Task: estimate the rev-vdW-DF2//r²SCAN+rVV10 result for the reaction OH(surface) + 1/2 Cl2(g) → Cl(surface) + 1/2 O2(g) + 1/2 H2(g) on hydroxylated m-HfO2(001) [7.6 bridging OH nm⁻², 3.8 OH nm⁻² → Cl] (1.05 nm² cell) (remark: not checked against measurements).
Answer: mean reaction energy (from zero up to this coverage) 1.57 eV

Task: estimate the transition-state theory on ωB97M-V//r²SCAN+rVV10 with a CCSD(T) cluster correction result for the etch step (*Ge)2(*GeH)Ge(OH) + HF(g) + H2O(g) → (*Ge)2(*GeH)GeF + H2O(g) + H2O(g) (HF replacing OH, with H2O as the proton's relay) on Ge(100)-(2×1), with one OH and one H on each dimer, and every OH on the same side of the row (at a site where one Ge atom starts bonded to O at 1.80, Ge at 2.44, Ge at 2.45, Ge at 2.51 Å, 1.28 nm² cell) (remark: r2SCAN+rVV10 missed its lab check on barriers; the products lie above the transition state).
Answer: log10 of the rate constant of crossing the barrier in s⁻¹ (from the adsorbed state, 25 °C) 0.0, log10 of the rate constant of crossing the barrier in s⁻¹ (from the adsorbed state, 250 °C) 5.3 and log10 of the rate constant of crossing the barrier in s⁻¹ (from the adsorbed state, 600 °C) 8.0

Q: What does transition-state theory with Eckart tunneling on PW6B95-D3(BJ)//ωB97X-D3(BJ) (ωB97X-V for some structures) give for the gas-phase reaction WCl5 + Si(NH2)4 → W(NHSi(NH2)3)Cl4 + HCl (second reactant: a molecular model of an amino group; surface modeled: silicon nitride) (remark: not checked against measurements; another of the model's groups binds in the highest saddle, which may lie too low; a far lower saddle may exist; overstated, as the saddle lies below the reactants; strong spin-orbit coupling is left out)?
A: The log10 of the rate constant in cm³ molecule⁻¹ s⁻¹ (100 °C, high-pressure limit) is -13.6, the log10 of the rate constant in cm³ molecule⁻¹ s⁻¹ (200 °C, high-pressure limit) is -14.1, the log10 of the rate constant in cm³ molecule⁻¹ s⁻¹ (300 °C, high-pressure limit) is -14.4 and the log10 of the rate constant in cm³ molecule⁻¹ s⁻¹ (400 °C, high-pressure limit) is -14.6.

Q: What does transition-state theory on optB88-vdW//r²SCAN+rVV10 give for the reaction FC6H4NH2 → C6H5FN* + H* (by C-H scission) on Ru(0001) (clean surface) (1.01 nm² cell, gas at 10 Pa) (remark: r2SCAN+rVV10 missed its lab check on sticking probabilities)?
A: The Arrhenius activation energy of the reaction from the adsorbed state (250 °C) is 0.81 eV, the log10 of the rate constant of the reaction from the adsorbed state in s⁻¹ (250 °C) is 5.4, the log10 of the reverse rate constant in s⁻¹ (250 °C) is 7.8 and the log10 of the reaction probability per collision (250 °C) is 0.0.

Q: What does rev-vdW-DF2 give for Al(CH2CHCH2)(CH3) on the Al/Ni-terminated (110) surface of NiAl (remark: this method missed its lab check)?
A: The formation energy (against Al(s), CH4(g) and H2(g)) is 2.59 eV.

Task: estimate the DFT (r2SCAN) result for an H atom (neighbours Zn at 1.69 Å (which has 4 O), In at 1.94 Å (5 O); nearest O at 2.39 and 2.48 Å) at an O vacancy holding one H (charge 0; as H on metal; the missing O was bonded to 1 In, 1 Ga and 1 Zn; nearest metals Zn at 1.7 Å, In at 2.1 Å, Ga at 2.5 Å, Zn at 3.2 Å and Zn at 3.5 Å) in amorphous phase of InGaZnO4 (270 K/ps quench) (remark: not checked against measurements; a learned potential made the glass; this form is never the stable one in HSE06).
Answer: isotropic ¹H hyperfine coupling 10.5 MHz, principal ¹H hyperfine value (smallest in size) 9.6 MHz, principal ¹H hyperfine value (middle in size) 9.7 MHz and principal ¹H hyperfine value (largest in size) 12.2 MHz

Task: estimate the PBEsol ΔSCF on r²SCAN+rVV10 geometries result for an N atom (in C9H17HfN2; bonded to 2 C and Hf, and to Si of the surface) of the adsorbed product of the step HfCp(NMe2)3 → Hf(C5H5)(NMe2)2* + NMe2* on unpassivated silicon (100) in the p(2×2) tilted-dimer structure (coverage 0.85 per nm²) (remark: not checked against measurements; the product may have lower forms).
Answer: core-level N 1s binding-energy shift (relative to N bonded to 2 C and Hf in gaseous HfCp(NMe2)3) 1.32 eV

Task: estimate the r²SCAN with HSE06 band edges result for substitutional Si on the Ca site (Si_Ca) in α-calcium difluoride.
Answer: zero phonon line (hole capture at charge -1) 7.80 eV, relaxation energy (hole capture at charge -1) 2.39 eV, mean phonon energy (hole capture at charge -1) 36 meV, lower bound on the Huang Rhys factor (hole capture at charge -1) 66.8, classical barrier to nonradiative capture (hole capture at charge -1) 3.06 eV and emission width at 300 K (hole capture at charge -1) 0.89 eV

Q: What does RPBE-D3//r²SCAN+rVV10 give for Hf(NMe2)4 adsorbed on chlorinated rutile TiO2(110), with 2.6 terminal Cl and 2.6 bridging Cl per nm² (coverage 0.87 per nm², reacted: its Hf on 2 Cl and 1 O, rearranged, and in the adsorbate 1 Hf-N bond opened and 1 N-N bond formed) (remark: not checked against measurements; electrons probably enter the slab's conduction band, so it's sensitive to the cell and method; depends on the slab's thickness; other products may be lower)?
A: The reactive adsorption energy from the gas (negative if exothermic) is -1.79 eV.

Task: estimate the r²SCAN on r²SCAN+rVV10 geometries result for a Pca2_1 ZrO2 (011) slab in vacuum (16 cation layers) (polar axis c, bare, faces named by its polarization as cut) (remark: not checked against measurements).
Answer: energy of the crystal that it was cut from relative to the bulk monoclinic (P21/c) phase 50.0 meV per cation

Task: estimate the PBE0-D3(BJ)//ωB97X-D3(BJ) result for the gas-phase ion-pair formation e⁻ + AcOEt → CH3CHOC(O)CH3⁺ + H⁻ + e⁻ (parent molecule: ethyl acetate) (remark: not checked against measurements).
Answer: thermochemical threshold energy at 0 K 10.09 eV

Task: estimate the rev-vdW-DF2 result for Al(C2H5)(EtCp) adsorbed on Al/Co-terminated CoAl(110) (remark: this method missed its lab check; the program warned about an electronic state).
Answer: formation energy (against Al(s), CH4(g) and H2(g)) 5.31 eV

Task: estimate the DFT (r2SCAN) result for a free-standing [110] NW (diameter 1.71 nm) of cubic molybdenum [Im-3m] (65 atoms per repeat).
Answer: density of states at the Fermi level 0.688 states/(eV atom)

Task: estimate the r²SCAN + transition-state theory with r²SCAN vibrations result for the Ni vacancy on Ni/Si-terminated δ-Ni2Si(101) (ideal cut, lowest-energy termination) (remark: this method missed its lab check on pure metals' adatoms).
Answer: log10 of the defect's own diffusion coefficient in cm²/s at 300 °C (along [010]) -9.3, log10 of the surface mass-transport diffusivity δD in cm³/s at 100 °C (along [010], stoichiometric crystal) -26.6, log10 of the surface mass-transport diffusivity δD in cm³/s at 300 °C (along [010], stoichiometric crystal) -20.7 and log10 of the surface mass-transport diffusivity δD in cm³/s at 400 °C (along [010], stoichiometric crystal) -19.1

Task: estimate the transition-state theory on r²SCAN+rVV10 result for (benzene)(1,3-cyclohexadiene)ruthenium adsorbed on a full inhibitor layer of (dimethylamino)trimethylsilane (bound by SiMe3(NMe2) + H* → SiC3H9* + C2H7N; 2.8 per nm²), less one molecule per cell, on amorphous SiO2 surface with an OH density of 4.1 nm⁻² (1.45 nm² cell) (remark: not checked against measurements; one patch of a glass that a learned potential made; the slab has a lower form; with estimated vibrations).
Answer: Arrhenius activation energy of molecular desorption (250 °C) 0.60 eV, log10 of the prefactor of molecular desorption in s⁻¹ (250 °C) 17.9, log10 of the rate constant of molecular desorption in s⁻¹ (150 °C) 10.8, log10 of the rate constant of molecular desorption in s⁻¹ (250 °C) 12.2 and log10 of the rate constant of molecular desorption in s⁻¹ (350 °C) 13.1

Q: What does transition-state theory on CCSD(T)//PBE0-D3(BJ) give for the gas-phase reaction Y(OEt)3 → Y(OH)(OEt)2 + C2H4 (remark: not checked against measurements)?
A: The log10 of the high-pressure rate constant in s⁻¹ (200 °C) is -17.9, the log10 of the high-pressure rate constant in s⁻¹ (300 °C) is -12.4 and the log10 of the high-pressure rate constant in s⁻¹ (400 °C) is -8.5.

Q: What does transition-state theory on PBE0-D3(BJ) give for the gas-phase reaction Sn(OEt)4 + NH3 → Sn(NH2)(OEt)3 + EtOH (remark: not checked against measurements; the saddle lies below the separated products; the barrier from the reactants' complex may be much higher)?
A: The log10 of the rate per molecule in s⁻¹ under 100 Pa of the co-reactant (200 °C) is 1.7, the log10 of the rate per molecule in s⁻¹ under 100 Pa of the co-reactant (300 °C) is 1.8 and the log10 of the rate per molecule in s⁻¹ under 100 Pa of the co-reactant (400 °C) is 1.9.

Q: What does a collision-limit estimate on r²SCAN-D4//PBE0-D3(BJ) give for the gas-phase reaction BMe2 → BMe + Me (remark: not checked against measurements)?
A: The log10 of an upper bound on the high-pressure rate constant in s⁻¹ (200 °C) is -20.3, the log10 of an upper bound on the high-pressure rate constant in s⁻¹ (300 °C) is -13.8 and the log10 of an upper bound on the high-pressure rate constant in s⁻¹ (400 °C) is -9.3.

Q: What does a collision-limit estimate on r²SCAN-D4//PBE0-D3(BJ) give for the gas-phase reaction AlCl2(NCO) → AlCl2 + NCO (remark: not checked against measurements)?
A: The log10 of an upper bound on the high-pressure rate constant in s⁻¹ (200 °C) is -34.9, the log10 of an upper bound on the high-pressure rate constant in s⁻¹ (300 °C) is -25.6 and the log10 of an upper bound on the high-pressure rate constant in s⁻¹ (400 °C) is -19.0.

Q: What does hybrid DFT (HSE06) give for substitutional Sr on the Ga site (Sr_Ga) in beta-gallium sesquioxide (on the 4i site with 6 O neighbours at a mean 2.00 Å) (remark: a lower state may be missing; not checked against measurements)?
A: The zero phonon line (electron capture at charge 0) is 3.32 eV, the relaxation energy (electron capture at charge 0) is 1.34 eV, the mean phonon energy (electron capture at charge 0) is 58 meV, the lower bound on the Huang Rhys factor (electron capture at charge 0) is 22.9, the classical barrier to nonradiative capture (electron capture at charge 0) is 0.74 eV and the emission peak if radiative (electron capture at charge 0) is 1.99 eV.

Task: estimate the r²SCAN+rVV10//rev-vdW-DF2 result for surface-bound MoN(CO)2 on (001)-oriented, Mo/N-terminated beta-phase Mo2N (remark: the same calculation in rev-vdW-DF2 missed its lab check; some starts fell apart, so it may be short-lived).
Answer: formation energy (against Mo(s), CH4(g), H2O(g), NH3(g) and H2(g)) 2.89 eV

Q: What does RPBE on rescaled PBEsol geometries give for a nickel disilicide(331) slab (fluorite structure, unreconstructed, terrace ending in a whole Si-Ni-Si layer, vicinal to (111), second lowest-energy edge termination in PBEsol at midway chemical potentials, whose least coordinated atom is Ni with 4 neighbours, with 1 fewer Si atom per period than the crystal and its terraces would have) (remark: not checked against measurements)?
A: The surface energy (chemical potentials midway between the pure elements' limits) is 1.1 J/m2.

Q: What does RPBE//rev-vdW-DF2 give for a cubic ruthenium monosilicide(211) slab [Pm-3m] (remark: not checked against measurements)?
A: The surface energy is 1.7 J/m2.

Task: estimate the r²SCAN+rVV10 result for polar orthorhombic ZrO2 (space group 29) with a cation-site Si fraction of 6.25% ((001) film at -1% biaxial strain, one quasi-random Zr30Si2O64 cell, uniform polarization reversal through the tetragonal structure).
Answer: mean travel of the anions relative to the cations 0.493 Å and effective charge of an anion over its travel -1.99 e

Q: What does LDA on r²SCAN+rVV10 geometries give for an unsupported 5-cation-layer Hf0.5Zr0.5O2 (101) slab cleaved from the tetragonal P42/nmc phase (indexed on a 3.6 × 3.6 × 5.2 Å cell, Hf and Zr in alternate planes, with 6 H2O taken up on each face per 45 Å² cell) (remark: not checked against measurements)?
A: The energy relative to the bulk monoclinic (P21/c) phase and free H2O at 0 K is -326.4 meV per cation and the energy of the crystal that it was cut from relative to the bulk monoclinic (P21/c) phase is 84.7 meV per cation.

Q: What does ωB97M-V//ωB97X-D3(BJ) give for gaseous (CH3)2CHNNNH (remark: not checked against measurements)?
A: The adiabatic electron affinity is 1.88 eV.

Q: What does DD-r²SCAN give for substitutional Sn on the Ga site paired with a Ga vacancy defect (Sn_Ga–Vac_Ga) in wurtzite gallium mononitride (net spin 1 μB at charge -1 and 0 μB at charge -2) (remark: such barriers missed their lab check, and real ones can be far lower)?
A: The classical capture barrier from the configuration-coordinate curves (electron capture at charge -1) is 0.22 eV, the Marcus capture barrier (electron capture at charge -1) is 0.27 eV and the Marcus capture barrier (hole capture at charge -2) is 0.95 eV.

Q: What does DFT (r2SCAN) give for fcc Rh(111) under a thin melt-quenched Rh2O3 layer (layer of 45 atoms per nm², mean of 2 samples, 100 Å² surface cell) (remark: a learned potential made the layer)?
A: The mean Rh-O bond length between added atoms and the substrate is 2.02 Å and the mean Rh-Rh bond length between added atoms and the substrate is 2.94 Å.

Task: estimate the PBEsol on rescaled r²SCAN geometries result for one C atom captured by the Al monovacancy in cubic trinickel aluminide [Pm-3m] (C next to 6 Ni, including the vacancy's formation, C taken from CH4 with release of H2, removed Al referred to the pure element) (remark: not checked against measurements; run without spin, though r2SCAN would give the crystal moments).
Answer: solution energy (without zero-point energy) 4.56 eV and solution energy (with zero-point energy from r2SCAN) 4.03 eV

Q: What does PBE0-D3(BJ) give for the gas-phase reaction Hf(nPr)(OMe)3 → Hf(OMe)3 + nPr?
A: The Hf-C distance to the leaving ligand in the reactant is 2.223 Å, the total Wiberg-Mayer bond order to the leaving ligand is 0.81, the relaxed force constant of the bond that breaks is 187 N/m, the Bader charge on the leaving ligand in the reactant is -0.56 e and the electronic dissociation energy to unrelaxed fragments is 347 kJ/mol.

Task: estimate the LAK on r²SCAN geometries result for SiGe (F-43m) with Ga on 3.12% of the Si sites (7.3×10²⁰ cm⁻³) (ordered alloy, periodic array of neutral dopants, at the undoped r2SCAN lattice, no spin-orbit coupling) (remark: not checked against measurements).
Answer: band velocity relative to the undoped band's (corrected for the array's band folding, at the Fermi surface) 1, spectral weight kept by the unfolded band (at the Fermi surface) 90 %, share of the band on Ga (at the Fermi surface) 4.9 % and share of the band on the replaced atom before doping (at the Fermi surface) 1.3 %

Q: What does r²SCAN+rVV10 give for Er-doped tetragonal (P42/nmc) HfO2 with Er on 6.25% of cation sites and compensating vacancies on 1.56% of O sites (clamped to the polar phase's (001) plane at -2% biaxial strain, in its own lowest orientation, one quasi-random Hf30Er2O63 cell)?
A: The volume per cation site is 32.38 Å³ and the mean in-plane stress (positive if tensile) is -7.7 GPa.